First-principles data

With r2SCAN+SOC, we obtain for Chevrel-phase SrMo6Se8 a near-Fermi-level density of states (DOS, window half-width ≈ 0.4 eV) of 0.378 states/eV per atom.

With LDA, we obtain for a neutral Ga vacancy (site 1 of 4) in Ga4Al4N7As (space group Cm) (32-atom cell, from the pure elements) (remark: doubtful: it includes the strain energy of another functional's geometry) a defect formation enthalpy ΔH_f of 0.56 eV.